{"formula": "an N vacancy near the interface of SiO2 on the polar faces of GaN", "case": "5.9 Å into the GaN from interface 2, the N face, (000-1), of GaN against SiO2, at a site bonded to 4 Ga", "xc": "DFT-HSE06", "remark": "one site in one model; not converged with the cell's size; an unsure charge correction; this method missed its lab check", "transition level above valence band of GaN (+3/+1) [eV]": 0.56, "transition level below conduction band of GaN (+3/+1) [eV]": 2.65, "transition level above valence band of amorphous SiO2 (+3/+1) [eV]": 1.64, "transition level below conduction band of amorphous SiO2 (+3/+1) [eV]": 5.84}
{"formula": "Ga vacancy near the interface of Al2O3 on GaN(0001)", "case": "0.8 Å into the GaN from interface 1, the Ga face, (0001), of GaN against Al2O3, at a site bonded to 3 N + 1 O", "xc": "DFT-r2SCAN", "remark": "one site in one model; a metastable level in HSE06; a broken-symmetry spin state; the same calculation in HSE06 missed its lab check", "transition level above valence band of GaN (0/-1) [eV]": 0.56}